DFT results

Compound	Method	Remark	Calculated E_Tauc [eV]	n at 633 nm
amorphous Hf79Ti11Al10 oxide	r2SCAN with HSE06's shift	a learned potential made the glass	4.45	2.082